Computed values

amorphous SiO2 with an areal fluorine density of 4.1 atoms/nm², etch step (*O)2SiF2 + CF2(g) → (*O)SiF2-CF2-*O (CF2 inserting into the Si-O back bond), site with one Si initially coordinated to two F (1.56, 1.58 Å) and two O (1.60, 1.61 Å), cleavage of its 1.61 Å bond, 1.45 nm² surface cell / r²SCAN+rVV10 (remark: one patch of a glass that a learned potential made; one site of one small amorphous model; the surface is metastable, as it has a lower form) / product Si-C bond length (new bond): 1.90 angstrom / product O-C bond length (new bond): 1.36 angstrom
transition state of the gas-phase abstraction Ru(acac)2(CO)2 + H → Ru(CH3C(O)CHC(CH2)O)(acac)(CO)2 + H2, doublet path; acac: acetylacetonate / ωB97X-D3(BJ) / absolute frequency of the imaginary mode: 1488 cm⁻¹ / Hirshfeld charge of the first reactant fragment: 0.01 e / excess of spin-up over spin-down electrons on the first reactant's atoms: 0.55
amorphous In-Ga oxide (In:Ga = 3:1), In atom (bonded to 6 O; 2.88 Å from the defect) at interstitial H (charge -1; as a hydroxyl; nearest metals In at 2.4 Å, In at 2.5 Å, In at 2.6 Å, Ga at 2.9 Å and In at 2.9 Å) / LAK on r²SCAN geometries (remark: such values missed their lab check, which had only other elements; a learned potential made the glass; it may ionize in a larger cell; metals trap two of the electrons, and in HSE06 such forms are almost never as stable as charge +1) / ¹¹⁵In C_Q: 120 MHz
otherwise clean In0.25Ga0.75N(10-10) surface, reaction H* + H* → H2(g) (recombinative desorption) at two bonded surface atoms (Ga-H and N-H), 1.39 nm² simulation cell / RPBE//r²SCAN+rVV10 (remark: r2SCAN+rVV10 missed its lab check on barriers; one random arrangement of the alloy) / ΔE‡: 2.34 eV / reverse activation barrier measured from the adsorbed final state: 0.76 eV